## crystalline Ir3Hf on amorphous HfO2 with 4.5 O/nm² between them
r2SCAN results
remark: a learned potential made the glass
vacuum work function of the electrode cleaved from the insulator: 4.961 eV
work of separation W_sep without relaxation: 4.185 J m⁻²

## Pd on InAlAs2(110)
r²SCAN with HSE06 band edges results
remark: this method failed a lab check: a barrier's change between two contacts on one III–V crystal; this method failed a lab check: a barrier's change between two nitrides or other such compounds on Si or Ge
n-SBH: 0.64 eV
p-SBH: 0.72 eV

## interface between Pb(001) and InTaO₄(010)
r²SCAN+rVV10 with HSE06 band edges results
n-SBH: 2.01 eV

## tetragonal Cu₂HgSiTe₄(110)/rhombohedral Sb₂TeSe₂(0001) stack
r²SCAN+rVV10 results
W_sep: 0.27 J m⁻²
minimum interfacial distance: 2.55 Å

## a-GeSiO₄ on top of Si
dielectric-dependent PBE0 results
remark: a learned potential made the glass; this method failed its lab check
theoretical forbidden gap width of the dielectric: 8.215 eV

## Cmcm YSi(001) on P63mc CdS(10-10)
r²SCAN+rVV10 results
minimum interfacial distance: 2.34 Å
interface dipole: -1.30 eV

## trigonal Sb₂Te(0001)/tetragonal Cr₅B₃(112) stack
r²SCAN+rVV10 results
W_sep: 2.76 J m⁻²
minimum interfacial distance: 2.51 Å
V_CPD: -0.59 eV

## interface of In₀.₈₇₅Ga₀.₁₂₅As₀.₈₇₅P₀.₁₂₅ with InP, pseudomorphic on InP(001)
HSE06+SOC results
conduction band offset Ec(InP) − Ec(In₀.₈₇₅Ga₀.₁₂₅As₀.₈₇₅P₀.₁₂₅): 0.403 eV
valence band offset Ev(In₀.₈₇₅Ga₀.₁₂₅As₀.₈₇₅P₀.₁₂₅) − Ev(InP): 0.496 eV
theoretical Eg(In₀.₈₇₅Ga₀.₁₂₅As₀.₈₇₅P₀.₁₂₅): 0.485 eV
theoretical Eg(InP): 1.384 eV

## rhombohedral SrNiF₆(10-10)/cubic LaP(100) stack
r²SCAN+rVV10 results
W_sep: 3.22 J m⁻²
minimum interfacial distance: 2.14 Å
interface dipole: 3.39 eV

## monolayer PtSeTe stacked on monolayer SnS₂
r²SCAN+rVV10 results
remark: unreliable, as it has next to no gap
interface binding energy: 13.39 meV Å⁻²
interlayer separation: 3.599 Å
interface dipole: -0.272 eV

## I4/mmm Hf3Te2(001) on F-43m InSb(110)
r²SCAN+rVV10 results
minimum interfacial distance: 3.72 Å
interface dipole: -0.19 eV

## orthorhombic CaAg(111)/rhombohedral InGaZnO₄(11-20) stack
r²SCAN+rVV10 results
minimum interfacial distance: 2.14 Å
interface dipole: -0.86 eV

## Ni₃Cd electrode on a-Al₂O₃
r2SCAN results
remark: a learned potential made the glass; this method failed a lab check: effective work function on HfO₂
effective gate work function φm,eff: 4.175 eV

## In(101) on LaGaO3(100) (orthorhombic perovskite structure)
r²SCAN+rVV10 results
interface spacing: 2.25 Å

## film of WC on Si(100)
r2SCAN results
interface energy per unit area: 2.43 J m⁻²

## P21/m ZrS3(001) on Ia-3 Y2O3(110)
r²SCAN+rVV10 with HSE06 band edges results
valence band offset Ev(ZrS₃) − Ev(Y₂O₃): -0.70 eV
conduction band offset Ec(ZrS₃) − Ec(Y₂O₃): -4.42 eV

## Pb on H-terminated diamond(001)
r²SCAN with HSE06 band edges results
remark: this method failed its lab check
n-SBH: 4.88 eV
p-SBH: 0.42 eV

## a-La₀.₅Y₀.₅O₁.₀₉N₀.₂₇ on top of 4H-SiC
r²SCAN with hybrid band edges results
remark: a learned potential made the glass; this method failed a lab check: barrier for electrons
conduction band offset (La₀.₅Y₀.₅O₁.₀₉N₀.₂₇ minus 4H-SiC): -0.164 eV

## film of Ti₂N on O-terminated diamond(100)
r²SCAN with HSE06 band edges results
remark: this method failed its lab check
n-SBH: 3.11 eV
p-SBH: 2.19 eV

## 1T'-MoTe₂(001)/trigonal IrGe₄(0001) stack
r²SCAN+rVV10 results
W_sep: 0.98 J m⁻²
minimum interfacial distance: 2.62 Å
V_CPD: 0.19 eV

## trirutile MgTa₂O₆(101) on cubic K₂SnCl₆(100)
r²SCAN+rVV10 with HSE06 band edges results
valence band offset Ev(MgTa₂O₆) − Ev(K₂SnCl₆): -0.52 eV
conduction band offset Ec(MgTa₂O₆) − Ec(K₂SnCl₆): 0.23 eV

## monolayer GaTe stacked on monolayer HfSSe
HSE06 with r²SCAN's spin-orbit shift results
theoretical Eg(HfSSe): 1.411 eV
theoretical Eg(GaTe): 2.105 eV

## tetragonal Cu₂ZnGeS₄(110) on monoclinic Lu₂SiO₅(20-1)
r²SCAN+rVV10 with HSE06 band edges results
valence band offset Ev(Cu₂ZnGeS₄) − Ev(Lu₂SiO₅): 2.49 eV
conduction band offset Ec(Cu₂ZnGeS₄) − Ec(Lu₂SiO₅): -2.36 eV

## wurtz-stannite Cu₂MgSiS₄(110) on orthorhombic RuSb₂(010)
r²SCAN+rVV10 with HSE06 band edges results
valence band offset Ev(Cu₂MgSiS₄) − Ev(RuSb₂): -0.73 eV
conduction band offset Ec(Cu₂MgSiS₄) − Ec(RuSb₂): 1.85 eV